DFT results

Crystal & Symmetry & System & Method & Remark & E_form [eV] \\
\hline
monoclinic Al2O3 (alumina) & #6 & neutral aluminum-site vacancy (site 5 of 6), 30-atom cell, Al-rich & r²SCAN & - & 12.11 \\
Mo4S3Se2Te3 & Pm & neutral O interstitial, 24-atom cell, from the pure elements & LDA & doubtful: it includes the strain energy of another functional's geometry & -0.02 \\
hexagonal NTi3Zn & #194 & neutral titanium-site vacancy, 30-atom cell, from the pure elements & HSE06 & doubtful: it includes the strain energy of another functional's geometry & 3.45 \\
orthorhombic As3Ga8P3Sb2 & #38 & neutral gallium-site vacancy (next to 4 P), 32-atom cell, from the pure elements & LDA & doubtful: it includes the strain energy of another functional's geometry & 3.74 \\